First-principles data

Hf3TiP4 (P3m1) (at 2.5 GPa) was studied in BLYP, where its density of states N(E) averaged over approximately EF ± 0.2 eV equals 0.336 states/eV per atom.
Within LDA, KCuCl2 (No. 166) (biaxial ε∥ = +2%, (0001) plane) (remark: without LO-TO splitting) is found to have a maximum zone-center phonon frequency (no LO-TO splitting) of 444 cm-1.
Mg3Cu2In (No. 123) (with the lattice vectors of Mg3Pd2In) was studied in r²SCAN, where its ρ0λ along c equals 10.24 10⁻¹⁶ Ω m².
Within AM05, LaAuSi2 (R-3m) is found to have an average volume per atom of 20 Å^3/atom.
Within HSE, SrCuIn2Ge (No. 107) is found to have a calculated E_gap of 0.0 eV.
Within r²SCAN, LiGaSSe (I212121) (-3% biaxial strain in the (010) plane) is found to have an average volume per atom of 21 Å^3/atom.
SnTe3 (No. 123) was studied in GGA-PBEsol (remark: without LO-TO splitting), where its maximum zone-center phonon frequency (no LO-TO splitting) equals 147 cm-1.
Within HSE, Zr2CuGe (No. 123) is found to have a heat of formation of -0.4 eV per atom.
Within MACE-MPA-0 (machine-learned potential), CdCu2SiSe4 (No. 121) (remark: without LO-TO splitting) is found to have a maximum zone-center phonon frequency (no LO-TO splitting) of 367 cm-1.
InGa2Ge (No. 47) was studied in r²SCAN, where its Drude ħω_p (rms average over x, y and z) equals 9.092 eV and its ρ × λ (directional average) equals 8.037 10⁻¹⁶ Ω m².
Cd4Hg3S6Se (No. 160) was studied in HISS+SOC, where its calculated minimum direct band gap equals 0.915 eV and its hole conductivity effective mass (directional harmonic mean) equals 0.297 m_e.
Within WC, AuIrTe2 (No. 166) is found to have a calculated minimum direct band gap of 1.125 eV.